{"compound": "single oxygen vacancy with an added NH unit near the amorphous HfO2/amorphous In2O3 heterointerface", "system": "in the amorphous In2O3, 1.3 Å away from interface 1", "method": "TASK", "remark": "one site in one model; a metastable level in HSE06; the glass itself may hold the carrier; the passivant doesn't stay bonded at the defect; a nearby site is lower; a lower state of another sort isn't counted; includes a wider rearrangement of the stack; its depth differs with its charge; the same calculation in HSE06 missed its lab check", "trap energy ET − EV for the +4/+3 transition, with respect to the a-In2O3 valence band [eV]": 1.18, "trap energy ET − EV for the +3/+2 transition, with respect to the a-In2O3 valence band [eV]": 0.86}